compound  space group  system  experimental value  method  remark  ΔHf [eV atom⁻¹]
Ni2YSiGe  Pma2  SL with (m, n) = (2, 2)  -  r2SCAN meta-GGA  -  -0.8
Zr4C3S  Cmmm  -  -  revTPSS  doubtful: it includes the strain energy of another functional's geometry  -1.2
Al3Ta2  C2/m  -  Al3Ta2 (phase not stated): formation enthalpy -94.6 kJ/mol (298 K, Knudsen effusion mass spectrometry)  AM05  doubtful: it includes the strain energy of another functional's geometry  -0.2
Ru2ZrGe2  I4/mmm  -  -  PET-OMAD-S (machine-learned potential)  -  -0.5
Nb2MoRu4Ag  P4/mmm  -  -  DFT (PBEsol)  -  0.0
GaAu2  Pnma  -  -  HSE06 hybrid DFT  -  -0.1
PtNiPd2Si2  P-4m2  SL with (m, n) = (1, 1)  -  r2SCAN meta-GGA  -  -0.7
InAlSb2  P63mc  -  -  MS0  doubtful: it includes the strain energy of another functional's geometry  0.0